Simulation summary

* trigonal EuAl2Ge2 [P-3m1], neutral Al antisite on the Eu site (Al(Eu)), 30 atoms per supercell: HSE electronic DOS in a window of about ±0.4 eV centered on the Fermi energy 0.151 states/eV per atom, spin polarisation in the vicinity of the Fermi level 22.39 %, net μ_spin per cell 35.29 μB, max. atomic spin moment m_s 6.947 μB
* La5Si2Sb [Fmmm], neutral Sb vacancy, 32-atom cell: r2SCAN+SOC (remark: doubtful: the cells may differ in a second way, such as a distortion that only some of them made, so their differences needn't come from the stated change) electronic DOS in a window of about ±0.4 eV centered on the Fermi energy 1.131 states/eV per atom
* trigonal Sc3HfC2S2 [P3m1]: GGA-PBEsol electronic DOS in a window of about ±0.4 eV centered on the Fermi energy 0.258 states/eV per atom
* orthorhombic TiAl2 [Pmmn], neutral vacant Ti site (Vac(Ti)), 24 atoms per supercell: r²SCAN electronic DOS in a window of about ±0.4 eV centered on the Fermi energy 0.660 states/eV per atom
* Nb6PdGa [Pm-3], neutral Nb-on-Ga antisite, 32-atom cell: r²SCAN electronic DOS in a window of about ±0.4 eV centered on the Fermi energy 1.084 states/eV per atom
* TaSn2S4Se2, Te-on-S substitution (Te(S)) (next to 3 Sn) in a sheet, sublattice concentration 1/12: vdW-DF2 electronic DOS in a window of about ±0.4 eV centered on the Fermi energy 0.283 states/eV per atom
* triclinic Ti3Se5 [P-1]: HSE electronic DOS in a window of about ±0.4 eV centered on the Fermi energy 0.406 states/eV per atom
* tetragonal Ni2ZrGe2 [I4/mmm]: BEEF-vdW electronic DOS in a window of about ±0.4 eV centered on the Fermi energy 0.649 states/eV per atom